{"compound": "gas-phase reaction TiF2Cl2 → TiFCl2 + F", "method": "ωB97M(2)//PBE0-D3(BJ)", "bond dissociation enthalpy, ΔH_298 [kJ mol⁻¹]": 534.2}